DFT results

compound & space group & system & functional & remark & result \\
\hline
the reaction Mo((CH3)3CNH)((CH3)3CN)(NH2)* → Mo((CH3)3CNH)((CH3)3CN)(NH)* + H* on Mo/N-terminated β-Mo2N(001) & - & - & rev-vdW-DF2 & this method missed its lab check; the program warned about an electronic state & forward activation barrier from the adsorbed reactant 1.18 eV \\
the gas-phase reaction GeH3(SMe) → GeH2 + MeSH & - & - & transition-state theory on CCSD(T)//PBE0-D3(BJ) & not checked against measurements & log10(k∞/s⁻¹) at 200 °C -8.4; log10(k∞/s⁻¹) at 300 °C -4.5; log10(k∞/s⁻¹) at 400 °C -1.8 \\
Si-substituted Hf0.5Zr0.5O2 with the tetragonal P42/nmc structure and an Si cation fraction of 6.25% & - & epitaxial constraint: polar phase (111), biaxial strain +3%, orientation of lowest energy for this phase, 1 SQS, Hf15Zr15Si2O64 & DFT (LDA) & the same calculation in r2SCAN+rVV10 missed its lab check; the tetragonal cell is distorted, and is tetragonal only on average & average low-frequency dielectric constant at constant strain 27.8; static relative permittivity perpendicular to the film plane, strain held fixed, 4-fold axis inclined about 55° to the normal 22.2; smallest principal value of ε_r^S (static) 20.5; intermediate principal component of the static permittivity tensor (clamped) 26.5; maximum principal static dielectric constant, strain-clamped 36.2 \\
polar orthorhombic (Pca21) ZrO2 with Ba on 3.12% of the cation sites and Nb on 6.25% of the cation sites & - & stress-free, one quasi-random Zr29Nb2BaO64 cell & DFT-PBEsol & - & average low-frequency dielectric constant at constant strain 28.7; ε_a at fixed strain (static, long axis) 24.6; ε_22(0), electronic plus ionic, at fixed strain 32.1; static k value along the polar c axis at fixed strain 29.3 \\
gas-phase reaction SiEt(NMe2)3 → SiEt(NMe2)2 + NMe2 & - & - & a collision-limit estimate on PBE0-D3(BJ) & not checked against measurements & log10(k∞,max/s⁻¹) at 200 °C -21.7; log10(k∞,max/s⁻¹) at 300 °C -14.4; log10(k∞,max/s⁻¹) at 400 °C -9.3 \\
bare (111)-oriented copper surface & - & ordered monolayer of the phosphonic acid C18H39O3P (R-PO(OH)2 → RPO3H* + ½ H2, R = octadecyl), 1-molecule cell, 3.64 molecules/nm² & rev-vdW-DF2 & - & no. of gauche bonds in tails 0 per cell; average number of bonds formed with the substrate 3 per molecule; average length of the bonds between the molecule's oxygen and surface copper 2.17 Å \\
monoclinic gallium(III) oxide & - & N_{O} center, N relaxed away from the threefold O site next to two tetrahedrally coordinated Ga atoms, charge state +1 & DFT-r2SCAN & - & closest N···O contact distance among O atoms adjacent to N or to its site before relaxation 1.56 Å; N–O stretching force constant for the nearest O among the neighbors of N and of its initial site 8.7 eV/Å²; interatomic distance from N to each of its 2 nearest Ga among the neighbours of N and of its original site 1.96 Å; k_stretch(N–Ga) for the 2 nearest Ga neighbouring N or its starting site 9.0 eV/Å²; nitrogen–gallium separation (3rd closest Ga atom neighbouring N or its initial position) 2.05 Å; k_stretch(N–Ga) for the 3rd closest Ga to N among those adjacent to it or to its initial site 5.5 eV/Å² \\
monoclinic InGaZnO4 (IGZO) & P2/m, no. 10 & Li_{Zn} center, ordered cations, spin moment of 2 μB in the +1 charge state and 1 μB in the 0 charge state & HISS + one-dimensional multiphonon theory with HSE06 coupling & from an extrapolated curve; such values missed their lab check badly, and real capture can be far faster & direct multiphonon hole capture cross-section at 300 K, charge state 0 2.3e-15 cm² \\
cluster of 4 Bi atoms on a 1L h-BN sheet & - & most favorable adsorption geometry found, cluster unreacted with the surface & HSE06+D3(BJ)//r2SCAN+rVV10 & the same calculation in r2SCAN+rVV10 missed its lab check & island binding energy per atom with respect to well-separated adatoms (> 0 if bound) 1.98 eV; E_b = (E_slab + n E_atom − E_cluster/slab)/n 2.25 eV; fragmentation energy into adsorbed clusters of 2 and 2 atoms 3.31 eV \\
gaseous FeI2(CO)4 & - & name: tetracarbonyldiiodoiron & B2GP-PLYP-D3(BJ)//ωB97X-D3(BJ) & not checked against measurements; probably a little low, as the bonds to iodine come out too short & VEA 1.98 eV; VDE (anion) 3.79 eV \\
orthorhombic Ba2Bi3 & Immm, no. 71 & r2SCAN-optimized geometry with lattice parameters a < b < c & LAK + Boltzmann transport with a constant relaxation time & the same calculation in r2SCAN missed its lab check on Hall coefficients for a constant mean free path; without dispersion, so weakly bound layers or chains may lie too far apart; a component's sign depends on the scattering that is assumed; so anisotropic that a polycrystal's value can lie far from the mean & ordinary low-field Hall coefficient R_H for B ∥ a at 295 K (negative for electrons) -1.10 ×10⁻¹⁰ m³/C; ordinary Hall coefficient for B ∥ b and ω_cτ ≪ 1 at 295 K (R_H < 0 for electrons) 14.6 ×10⁻¹⁰ m³/C; 295 K low-field ordinary Hall coefficient (B along c, electrons negative, holes positive) 5.28 ×10⁻¹⁰ m³/C; directional mean of the ordinary Hall coefficient for ω_cτ ≪ 1 at 295 K (R_H < 0 for electrons) 6.25 ×10⁻¹⁰ m³/C \\
gas-phase ligand-exchange TS for SiBr4 + Al(CH3)3 → SiBr3CH3 + Al(CH3)2Br & - & singlet PES & ωB97X-D3(BJ) & - & magnitude of ν_imag 194 1/cm; Hirshfeld charge of the first reactant fragment 0.07 e \\
amorphous Ga-Zn oxide (Ga:Zn = 5:1) & - & O atom (bonded to 3 Ga; 3.63 Å from the defect) at an O vacancy (charge 0; the missing O was bonded to 3 Ga; nearest metals Ga at 1.5 Å, Ga at 1.9 Å, Ga at 2.5 Å, Ga at 3.1 Å and Ga at 3.5 Å) & HSE06 on r2SCAN geometries & such values missed their lab check; a learned potential made the glass & ¹⁷O quadrupole coupling C_Q (eQV_zz/h) 5.34 MHz \\
pair of neutral As and Zr atoms in vacuum & - & collision: head-on, energy: CM frame, electronic state: lowest found & scalar-relativistic MP2 & not checked against measurements & r_min at 1000 eV 0.619 Å; r_min at 3000 eV 0.440 Å \\
clean InP (110) facet & - & reaction Zn (adatom) + In (top layer) → Zn (top layer) + In (adatom) (an adatom's exchange into the top layer), slab model with a 1.47 nm² lateral cell & transition-state theory on RPBE//r2SCAN+rVV10 & not checked against measurements & log10 of the rate coefficient for crossing the barrier, in s⁻¹, at 400 °C 4.6; log10 of the rate coefficient for crossing the barrier, in s⁻¹, at 550 °C 6.1; log10 of the rate coefficient for crossing the barrier, in s⁻¹, at 700 °C 7.2 \\
clean CoSi2(111) surface with Si–Co–Si trilayer termination & - & Cl atom (in Cl2W; bonded to W) of reacted WCl5 (split into Cl2W (on Co and Si), 2 × Cl (on Si) and Cl (on Co and Si)), surface coverage 0.91 nm⁻² & PBEsol ΔSCF on r2SCAN+rVV10 geometries & its lab check passed, but had no case like this; other products may be lower & Fermi-referenced Cl 2p3/2 XPS binding energy calibrated to a single measured peak 198.09 eV \\
B2H6 adsorbed on a bare AlN(10-10) slab & - & non-dissociative adsorption, θ = 1.08 nm⁻² & RPBE-D3//r2SCAN+rVV10 & not checked against measurements; at best metastable, as a reacted form is lower in r2SCAN+rVV10 & energy of adsorption, negative when adsorption is favorable -0.79 eV \\
amorphous In-Ga-Zn oxide (In:Ga:Zn = 10:1:1) & - & In atom (neighbours O at 2.11, 2.16, 2.17, 2.17 and 2.23 Å; H at 2.00 Å; nearest metal In at 3.19 Å; 2.0 Å from the defect) at an O vacancy holding two H (charge 0; as two H on metals; the missing O was bonded to 4 In; nearest metals In at 2.1 Å, In at 2.2 Å, In at 2.3 Å, In at 2.3 Å and In at 3.4 Å) & HSE06 on r2SCAN geometries & such values missed their lab check, which had only other elements; a learned potential made the glass & indium-115 quadrupolar coupling C_Q 82 MHz; η_Q 0.59 \\
Mo(CO)2(NO)/Mo(321) & - & - & rev-vdW-DF2 & some starts fell apart, so it may be short-lived & shortest bond from adsorbate Mo to surface Mo 2.62 Å; shortest C–Mo bond length between adsorbate and surface 2.24 Å; shortest O–Mo bond length between adsorbate and surface 2.09 Å; shortest N–Mo bond length between adsorbate and surface 2.09 Å; max. Mo-C bond length (adsorbate) 2.15 Å; max. C-O bond length (adsorbate) 1.41 Å \\
clean Si(111)-2×2 with adatoms & - & band of the symmetric B-H stretch of BH3 bonded to Si (one mode per cell) at the reacting site after the step B2H6(g) → BH3* + BH3(g) (at an adatom and the nearest rest atom (bare Si and bare Si)), computational cell 1.5 nm² in area & r2SCAN+rVV10 & the product may have lower forms & average bond length for the stretching mode 1.216 Å; Cartesian force constant of the bonded pair projected onto the bond axis 18.3 eV/Å² \\
gas-phase dissociative ionization e⁻ + NEt3 → CH3CHN(CH2CH3)2⁺ + H + 2 e⁻ & - & parent molecule: triethylamine & CCSD(T)//ωB97X-D3(BJ) & - & thermodynamic threshold (T = 0 K) 8.69 eV \\
gas-phase dissociative electron attachment e⁻ + Co(CO)2(NO)(NCMe) → Co(CO)2(NCMe) + NO⁻ & - & NCMe: acetonitrile & r2SCAN-D4//ωB97X-D3(BJ) & not checked against measurements & thermodynamic threshold (T = 0 K) 2.11 eV \\
interstitial H in amorphous In-Ga-Zn-O with an In:Ga:Zn atomic ratio of 3:2:1 & - & simulation cell of 174 atoms, sample ID 7 & HSE06 (relaxed in HSE06) + transition-state theory with r2SCAN prefactors & a learned potential made the glass; the activation energy is too high, to judge by measurements & defect diffusivity at 100 °C in charge state +1, as log10(D in cm²/s) -19.2; defect diffusivity at 200 °C in charge state +1, as log10(D in cm²/s) -15.3; defect diffusivity at 300 °C in charge state +1, as log10(D in cm²/s) -12.7; defect diffusivity at 400 °C in charge state +1, as log10(D in cm²/s) -11.0 \\
amorphous indium gallium zinc oxide with an atomic ratio of In:Ga:Zn = 2:2:1 & - & melt-quench model no. 3, without defects & HSE06 ΔSCF on r2SCAN geometries & such values missed their lab check; a learned potential made the glass & avg. O 1s − In 3d BE separation shift (sample minus In2O3 crystal) 0.01 eV; change in the average O 1s − Ga 2p binding energy difference relative to crystalline β-Ga2O3 -0.42 eV; avg. O 1s − Zn 2p BE separation shift (sample minus ZnO crystal) -0.38 eV \\
Cl⁻ formation from gaseous ZnCl2(NH3) by electron-induced ion-pair dissociation, leaving ZnCl(NH3)⁺ & - & - & r2SCAN-D4//ωB97X-D3(BJ) & not checked against measurements & thermodynamic threshold (T = 0 K) 7.25 eV \\
p(2×2) buckled-dimer model of the bare Si0.5Ge0.5(100) surface & - & recoil ejection of Si from the surface, single trajectory, Si bonded to 3 Ge atoms of the slab and 0.88 Å lower than the highest atom, given 6.391 eV of kinetic energy along the outward normal, 1.22 nm² supercell, T = 0 K & r2SCAN molecular dynamics & - & restoring force on Si at 8.21 fs 2.31 eV/Å; restoring force on Si at 17.22 fs 2.05 eV/Å; restoring force on Si at 25.4 fs 1.36 eV/Å; restoring force on Si at 36.09 fs 2.35 eV/Å; restoring force on Si at 49.08 fs 1.96 eV/Å; restoring force on Si at 66.27 fs 1.20 eV/Å \\
alpha-aluminum oxide & - & Si_{Al} center, net charge +1 e & DFT-r2SCAN & - & mean Bader charge on 3 O atoms at 1.8 Å from the defect centre -1.66 e; mean Bader charge on 3 O atoms at 1.9 Å from the defect centre -1.66 e; atoms-in-molecules (AIM) charge of one aluminum atom 2.6 Å from the defect's center 2.51 e; mean Bader charge on 3 Al atoms at 2.8 Å from the defect centre 2.51 e; mean Bader charge on 3 O atoms at 3.2 Å from the defect centre -1.67 e; mean Bader charge on 2 Al atoms at 3.2 Å from the defect centre 2.51 e \\
monoclinic ZrO2 & P21/c & vacancy of O, charge -1, spin 1/2, on the O site with 4 Zr at a mean 2.21 Å, about C1 symmetry, nucleus: Zr with 6 O at 2.10 to 2.29 Å, with the most spin & DFT-HSE06 & not checked against measurements & quadrupolar coupling constant of ⁹¹Zr -29.1 MHz; quadrupolar asymmetry parameter η_Q 0.22 \\
one Cs atom on free-standing monolayer 1H-WS2 with one S vacancy in the upper face & - & - & RPBE on r2SCAN+rVV10 geometries & the same calculation in r2SCAN+rVV10 missed its lab check & binding energy at the global-minimum site with respect to the free atom, positive if bound 2.02 eV; transition-state energy for penetration relative to the free atom 11.67 eV; energy of the lowest-energy site referenced to the adatom on the pristine sheet -1.13 eV; energy of the penetration transition state referenced to the adatom on the pristine sheet 12.56 eV \\
an O vacancy holding one H in amorphous In-Zn oxide (In:Zn = 1:5) & - & mean over sites & HSE06 + transition-state theory with r2SCAN prefactors & a learned potential made the glass; not checked against measurements & log10(rate/s⁻¹) at T = 100 °C, metal-bound H hopping to another metal by the lowest-barrier path, charge +1 -3.6; log10(rate/s⁻¹) at T = 250 °C, metal-bound H hopping to another metal by the lowest-barrier path, charge +1 1.3; log10(rate/s⁻¹) at T = 400 °C, metal-bound H hopping to another metal by the lowest-barrier path, charge +1 3.9 \\
short-circuited Pt/PbTiO3/Pt heterostructure (tetragonal P4mm film, all layers (001)-oriented) & - & 17 cation planes thick, ending in PbO, fcc Pt strained to fit the film, abrupt single-domain model, with Ca in place of all the outermost cations at its top interface, polarized toward the top interface, planes counted from the interface that the polarization points away from & r2SCAN+rVV10 & not checked against measurements & avg. cation Bader charge, cation plane no. 1 1.39 e; avg. cation Bader charge, cation plane no. 2 2.30 e; avg. cation Bader charge, cation plane no. 3 1.44 e; avg. cation Bader charge, cation plane no. 4 2.31 e; avg. cation Bader charge, cation plane no. 5 1.44 e; avg. cation Bader charge, cation plane no. 6 2.31 e \\
gaseous CF2=CH & - & name: 2,2-difluorovinyl radical & r2SCAN-D4//ωB97X-D3(BJ) & a ground state's spin is unsure & adiabatic ionisation potential (AIP) 10.04 eV \\